Calculated properties

Within GGA-PBEsol, PtSi3Sr (space group I4mm) is found to have a C33 of 187.2 GPa, a C44 of 66.24 GPa, a Drude plasma energy ħω_p averaged over directions of 4.696 eV, an ωp (basal plane) of 4.986 eV, a c-axis unscreened plasma energy of 4.054 eV and a ρ0λ averaged over transport directions of 16.58 10⁻¹⁶ Ω m².
Within GGA-PBEsol, AsLaPd (space group I41md) is found to have a C33 of 191.7 GPa, a C44 of 31.50 GPa, a polycrystalline Poisson's ratio ν (Hill average) of 0.343, a longitudinal wave velocity of the polycrystalline aggregate of 4.381 km s⁻¹, a polycrystalline transverse sound velocity of 2.140 km s⁻¹ and a Debye temperature derived from elastic moduli of 255.4 K.
Y2ZrP3 (space group I4/mmm) was studied in HSE, where its C33 equals 261.7 GPa, its C44 equals 57.67 GPa, its polycrystalline Poisson's ratio ν (Hill average) equals 0.216, its longitudinal wave velocity of the polycrystalline aggregate equals 6.584 km s⁻¹, its polycrystalline transverse sound velocity equals 3.961 km s⁻¹ and its Debye temperature derived from elastic moduli equals 473.2 K.
Within LDA, CsZnP (space group P63/mmc) is found to have a C33 of 71.82 GPa, a C44 of 18.45 GPa, a polycrystalline Poisson's ratio ν (Hill average) of 0.232, a longitudinal wave velocity of the polycrystalline aggregate of 4.105 km s⁻¹, a polycrystalline transverse sound velocity of 2.425 km s⁻¹ and a Debye temperature derived from elastic moduli of 269.0 K.